r²SCAN predicts that interstitial O near the a-HfO2/a-SiO2 interface (2.2 Å into the amorphous SiO2 from interface 2, bonded to 1 O + 1 Si at charge 0, bonded to 1 Hf + 1 Si at charge -2, Fermi level at the VBM of amorphous HfO2, against O2 molecules) (remark: one site in one model; includes a wider rearrangement of the stack; not converged with the cell's size; not checked against measurements) has a formation energy (charge -2) of 2.15 eV.
optB88-vdW//rev-vdW-DF2 gives Ru(CH3C(CH)CHC(CH2)CH3)(ads) on Ru(10-15) (remark: the same calculation in rev-vdW-DF2 missed its lab check) a formation energy (against Ru(s), CH4(g) and H2(g)) of 4.09 eV.
RPBE//rev-vdW-DF2 predicts that MoO(CH2CHCHCH2) adsorbed on Mo(110) (remark: the same calculation in rev-vdW-DF2 missed its lab check; close to its periodic image, so may depend on the cell's size) has a formation energy (against Mo(s), CH4(g), H2O(g) and H2(g)) of 3.29 eV.
rev-vdW-DF2 gives SiCl(ads) on TiSi(210) (Si-term., b < c < a) (remark: this method missed its lab check) a formation energy (against SiH4(g), HCl(g) and H2(g)) of -1.21 eV.
r²SCAN predicts that interstitial H near the a-Al2O3/a-InGaZn4O7 interface (depth of 4.0 Å in amorphous Al2O3 from interface 1, 1 O neighbor(s) in charge state +1, 2 Al neighbor(s) in charge state -1, EF = E_VBM of a-InGaZn4O7, referenced to molecular H2) (remark: one site in one model; not checked against measurements) has a formation energy (charge +1) of -1.90 eV and a formation energy (charge -1) of 3.76 eV.
rev-vdW-DF2 predicts that AlCp adsorbed on Al-terminated Al3Ta(110) (remark: this method missed its lab check) has a formation energy (against AlCp(g)) of -1.43 eV and a formation energy (against Al(s), CH4(g) and H2(g)) of 5.30 eV.
RPBE//rev-vdW-DF2 gives surface-bound SiHBr on silicon-terminated tetragonal WSi2(112) (remark: the same calculation in rev-vdW-DF2 missed its lab check; the surface itself rearranges) a formation energy (against SiH4(g), HBr(g) and H2(g)) of -0.98 eV.
r2SCAN+rVV10//rev-vdW-DF2 gives CH3CH2C surface species on a NiSi2(111) slab with silicon termination (remark: the same calculation in rev-vdW-DF2 missed its lab check) a formation energy (against CH4(g) and H2(g)) of 3.48 eV.